Computed values

Pb2CSn [Ama2], +1.5% biaxial strain in the (001) plane by HSE06 hybrid DFT -> DOS within ~0.2 eV of E_F 0.279 states/eV per atom
LaPtSbO6 [P312] by r2SCAN meta-GGA (remark: doubtful) -> hole effective mass (harmonic mean over directions) 2.458 mₑ
monoclinic Si₄CSn₃ [Cm] by r2SCAN meta-GGA -> a 12.85 Å, unit-cell edge length b 3.939 Å, cell length c 6.970 Å, density 4.579 g cm⁻³, avg. NN distance r_NN 2.248 Å, lattice angle β of the conventional cell 98.91 °
Hf2OsIn [P4/mmm], on the lattice of Hf2FeIn by HSE06 hybrid DFT -> compression modulus 172 GPa